Simulation summary

When trigonal W2SSe2Te (P3m1, No. 156) (P3m1-ordered, unlike-pair fraction 17%) is calculated with HSEsol (remark: doubtful: it includes the strain energy of another functional's geometry), the energy relative to the P3m1 ordering with 22% unlike pairs is -1.982 meV/atom.